First-principles data

tantalum(V) oxide (Ta2O5) (#62) by PBEsol → calculated band gap 2.66 eV [expt.: Ta2O5 (phase not stated): band gap = 4.2 eV (300 K)]
MgC2 (P42/mnm), +0.75% biaxial strain in the (110) plane by HSE06 → volume 12.9 Å³ per atom
AuAgC4P4 (#13) by HSE06 → calculated smallest direct gap 1.943 eV
Ca5MgIr2O12 (P1) by HSE06 → calculated band gap 1.84 eV
ludlockite PbFe4As10O22, (001) plane strained biaxially by +1%, remaining dimensions unchanged by HSE06 (remark: not the ground state) → largest spin moment on one atom 4.208 μB
Sn2C5Si (Pmm2) by PBEsol → volume 12.5 Å³ per atom
CsIBr6 (#12) by LAK → calculated band gap 1.55 eV
Co3N (P6322), spins ferromagnetic by WC → net magnetic moment 0.64 μB per atom
Au2Cu (Cmcm) by r2SCAN → density of states within about 0.4 eV of the Fermi level 0.271 states/eV per atom, energy relative to the I4/mmm order 19.31 meV/atom
tetragonal triuranium silicide by LDA → calculated band gap 0.00 eV [expt.: band gap = 0 eV (metallic, no gap)]
TaNbAs2 (#44), (001) plane strained biaxially by +1.2% by mBJ → calculated band gap 0.00 eV
delta-AuSn (P63/mmc) by HSE06 → elastic constant C13 55.75 GPa, elastic constant C33 158.8 GPa, elastic constant C44 26.48 GPa, Poisson's ratio (Hill average) 0.377, longitudinal speed of sound in a polycrystal 3.132 km/s, transverse speed of sound in a polycrystal 1.392 km/s [expt.: Poisson's ratio = 0.3 (δ, bulk specimen, resonance)]
Sc2Zn (#139) by AM05 → formation energy -0.22 eV per atom
Na2LiWO3F3 (#146) by r2SCAN → mean electron effective mass 3.43 electron masses
LaFeNb2O7Cl (#123) by PBEsol → volume 14.6 Å³ per atom
TiPtPb (F-43m), on the lattice of HfPtPb by AM05 → calculated smallest direct gap 1.210 eV
B4As3P (#215) by B1WC → volume 12.9 Å³ per atom
HgIn4P4S (R3m) by PBEsol → mean electron effective mass 0.04 electron masses
Sn5Mg2Se3Te4 (#44) by PET-OMAD-S (machine-learned potential) → volume 27.5 Å³ per atom
TiFeSi2 (#225) by OFR2 → formation energy -0.17 eV per atom
PbSiGe6 (#82) by PBEsol → density of states within about 0.2 eV of the Fermi level 0.034 states/eV per atom
Ca2PbO3 (#164) by SevenNet-0+D3(BJ) (machine-learned potential) → shear modulus (Hill average) 52.32 GPa, Young's modulus (Hill average) 132.2 GPa, elastic constant C11 164.4 GPa, elastic constant C12 55.48 GPa, elastic constant C13 58.49 GPa, elastic constant C33 162.9 GPa
MnCo2Zn (#225) by PET-OMat-S (machine-learned potential) → volume 11.3 Å³ per atom
Zr5Au4Co (#123), in the Zr5Rh4Co lattice by PBEsol → mean distance to the nearest neighbour 2.779 Å, mean distance from the Au site to its first shell of neighbours 2.939 Å